TaN in P-6m2, Pd on Ta's site, rich limits set by the pure elements or spontaneous vacancies, ignoring other compounds by PBEsol on r2SCAN geometries (remark: not checked against measurements) → heat of solution of bulk palladium at the Ta-rich limit 3.92 eV, heat of solution of bulk palladium at the N-rich limit 1.25 eV
VSi2 in P6222, P trapped at a vacancy of V, P next to 8 Si and 4 V, one Si atom moved from its own site to a site of V, including the vacancy's formation, P taken from PH3 with release of H2, removed V referred to the pure element by RPBE on rescaled r2SCAN geometries (remark: not checked against measurements) → solution energy E_sol excluding zero-point energy 4.13 eV, solution energy including r2SCAN zero-point energy 3.96 eV